First-principles data

crystal, space group, case, theory, remark, result
gaseous ZrMe(OMe), -, name: methoxo(methyl)zirconium, B2GP-PLYP-D3(BJ)//ωB97X-D3(BJ), not checked against measurements; a ground state's spin is unsure; spin-contaminated, E(neutral) − E(anion) with both at the neutral equilibrium geometry 0.48 eV; EA_ad 0.61 eV
C, Fd-3m, "O on C's site, charge -1, spin 1/2, about Cs symmetry, nucleus: C with 3 C at 1.47 to 1.49 Å, with the most spin", DD-PBE0 on HSE06 geometries, -, ¹³C isotropic hyperfine parameter a_iso 150 MHz; ¹³C anisotropic hyperfine parameter b (A∥ = a + 2b) 60.2 MHz; net spin within the atom's Voronoi cell 0.502 electrons
wurtzite indium mononitride, P63mc, "phosphorus-on-indium substitution (PIn), charge +2, no free-carrier scattering, 1e20 defects/cm³, averaged over directions", r2SCAN + T-matrix and Boltzmann transport, this method missed its lab check on dopants that give free carriers; the defect's scattering is probably a little low, phonon thermal conductivity at room temperature with defect-induced force-constant changes but no mass difference 62.3 W m-1 K-1
bare TiN(100), -, "O atom (bonded to H and C, and to Ti of the surface; donating an H bond to N) of intact adsorbed BuOH, coverage 0.86 per nm²", r2SCAN on r2SCAN+rVV10 geometries, -, ground-state q_Bader(O) -1.25 e